Simulation summary

r2SCAN predicts that Ba1 Pb1 Sn1 (space group P3m1) has a valence-band hole effective mass within the ab plane of 0.087 m_e and a mh* along c of 0.18 m_e.
r²SCAN+rVV10 gives K1 Li1 Pb1 S2 (space group C2/m) a hole effective mass at 6° from the a* axis of 1.8 m_e, a b-axis hole mass mh,b of 2.1 m_e and a hole band mass in a direction inclined at 6° to [001] of 4.3 m_e.
r2SCAN predicts that Ag9 N1 O11 Si2 (space group P1) has an effective mass of holes at an angle of 14° to [111] of 3.4 m_e, a hole effective mass at 10° from the a axis of 7.8 m_e and an effective mass of holes at an angle of 18° to [01−1] of 20 m_e.
r²SCAN+U gives Ag4 Mg1 Mo2 O24 Te8 (space group P1) an effective mass of holes at an angle of 20° to [1−10] of 11 m_e and an effective mass of holes at an angle of 12° to [110] of 21 m_e.
r²SCAN+rVV10 gives C7H5MnNO5 (space group P21/c) a b-axis hole mass mh,b of 7.9 m_e.
r²SCAN+rVV10 gives C18H16N4Pt (space group C2/c) a mh* along c of 1.3 m_e and a b-axis hole mass mh,b of 32 m_e.
r²SCAN+rVV10 gives Ag1 Br4 Li1 (space group C2/c) a hole effective mass at 15° from the a* axis of 1.1 m_e, a b-axis hole mass mh,b of 1.1 m_e and a hole band mass in a direction inclined at 15° to [001] of 5.1 m_e.
r2SCAN gives Cd2 O6 Tl2 U1 (space group C2/m) a mh* along c of 0.67 m_e, a b-axis hole mass mh,b of 0.71 m_e and a hole effective mass along a* of 0.99 m_e.
r²SCAN+rVV10 gives C17H16Br2N2 (space group P21) a hole effective mass at 5° from the a axis of 4.1 m_e, a b-axis hole mass mh,b of 24 m_e and an effective mass of holes at 5° to the ab-plane normal of 33 m_e.
r2SCAN gives F6 Pu1 Rb1 Tl1 (space group P-31c) a valence-band hole effective mass within the ab plane of 48 m_e.
r2SCAN gives Au1 Cu1 Na4 P2 (space group C2/m) an effective mass of holes at 2° to the ab-plane normal of 0.16 m_e, a hole effective mass at 2° from the a axis of 1.4 m_e and a b-axis hole mass mh,b of 5.3 m_e.
r2SCAN predicts that PbSbO2Br (space group Cmcm) has a b-axis hole mass mh,b of 1.7 m_e, a mh* along c of 1.9 m_e and a hole mass along the a-axis of 1.9 m_e.
r2SCAN gives Cu4IBr2Cl (space group I-42m) a valence-band hole effective mass within the ab plane of 1.4 m_e and a mh* along c of 1.4 m_e.
r²SCAN+U gives Co3 Mn1 Na3 O8 (space group R-3m) a valence-band hole effective mass within the ab plane of 6.2 m_e and a mh* along c of 5.4 m_e.
r²SCAN+U predicts that potassium tetrafluorocobaltate(II) (K2CoF4) (space group C2/m) has a b-axis hole mass mh,b of 15 m_e and a hole mass along the a-axis of 21 m_e.
r²SCAN+rVV10 gives C5H3ClCuN2O2 (space group Pbcm) a b-axis hole mass mh,b of 1.0 m_e and a mh* along c of 11 m_e.
r2SCAN predicts that N4 Pu1 Sm2 (space group Pbam) has a mh* along c of 2.4 m_e and a b-axis hole mass mh,b of 35 m_e.
r²SCAN+rVV10 gives H2 I1 Rb1 Se1 (space group Pmma) a mh* along c of 0.89 m_e, a b-axis hole mass mh,b of 1.1 m_e and a hole mass along the a-axis of 2.7 m_e.
r²SCAN+rVV10 gives Ag2 Rb2 S4 Zr1 (space group C222) a hole mass along the a-axis of 0.61 m_e, a mh* along c of 0.67 m_e and a b-axis hole mass mh,b of 38 m_e.
r2SCAN gives lithium hexachloroiridate(IV) (Li2IrCl6) (space group Pnnm) a b-axis hole mass mh,b of 1.6 m_e, a hole mass along the a-axis of 2.3 m_e and a mh* along c of 23 m_e.
r²SCAN+rVV10 gives C4H8Cl3GaO (space group P21/m) a b-axis hole mass mh,b of 6.2 m_e, a hole effective mass at 5° from the a axis of 7.0 m_e and an effective mass of holes at 5° to the ab-plane normal of 17 m_e.
r²SCAN+rVV10 predicts that K3Er3ZrSe8 (space group R-3m) has a valence-band hole effective mass within the ab plane of 0.45 m_e and a mh* along c of 6.6 m_e.
r²SCAN+rVV10 predicts that K1 Mg4 Sb3 (space group P4/mmm) has a valence-band hole effective mass within the ab plane of 0.92 m_e and a mh* along c of 0.30 m_e.
r2SCAN predicts that Ba3 Ga10 Ge1 O20 (space group C2/m) has a b-axis hole mass mh,b of 1.9 m_e, an effective mass of holes at an angle of 18° to [10−1] of 27 m_e and an effective mass of holes at 34° to the ab-plane normal of 29 m_e.